Simulation summary

Compound & System & Functional & Remark & C_Q (e²qQ/h) of ⁷¹Ga [MHz] \\
\hline
amorphous gallium zinc oxide with an atomic Ga:Zn ratio of 1:2 & Ga atom (bonded to 4 O; 3.74 Å from the defect) at interstitial H (charge -1; as H on metal; nearest metals Zn at 1.7 Å, Ga at 1.8 Å, Ga at 2.7 Å, Zn at 2.8 Å and Zn at 3.0 Å) & HSE06 on r2SCAN geometries & such values missed their lab check; a learned potential made the glass; usually not the lowest form at this charge; includes a lasting rearrangement of the glass; the sign means little, as η is near 1 & 14.8 \\